{"formula": "Ga2GeO4", "sg": "Ama2, No. 40", "case": "at 300 K", "xc": "r2SCAN meta-GGA", "intragrain lattice thermal conductivity along a for a grain size of 100 nm [W/(m·K)]": 2.4, "κL ∥ b (within one 100 nm grain) [W/(m·K)]": 2.5, "κL along c in a single 100 nm grain [W/(m·K)]": 4.1}
{"formula": "AuLa", "sg": "Pnma, No. 62", "xc": "r2SCAN meta-GGA", "rms vibrational amplitude of lanthanum along a single axis at T = 298 K [Å]": 0.106, "rms vibrational amplitude of gold along a single axis at T = 298 K [Å]": 0.112}